DFT results

| Formula | Symmetry | System | Functional | Remark | Result |
|---|---|---|---|---|---|
| ordered Ga<sub>0.2</sub>Al<sub>0.8</sub>N | Imm2 | - | r2SCAN | doubtful | electron effective mass m* 0.38 m₀ |
| In<sub>3</sub>Ru | P4<sub>2</sub>/mnm | +2% isotropic strain within the (110) plane | r2SCAN | - | cell volume per atom 23.1 A^3/atom |
| NiCs<sub>2</sub>O<sub>2</sub> | I4/mmm | - | PBEsol+U | - | maximum site-projected spin moment 1.450 Bohr magnetons |
| PbCdSeTe | P3m1 | pressure: 1.5 GPa | rVV10 | - | calculated bandgap 0.00 eV |